PbInGaO4 in No. 74 / MACE-MPA-0+D3(BJ) (machine-learned potential) (remark: doubtful: the cell and its end members may not have kept one structure) / energy of mixing from PbIn2O4 and PbGa2O4 in the Fd-3m structure -19.36 meV/atom
Pb2InGa3O8 in No. 166 / SCAN (remark: doubtful: it includes the strain energy of another functional's geometry) / energy of mixing from PbIn2O4 and PbGa2O4 in the Fd-3m structure -17.98 meV/atom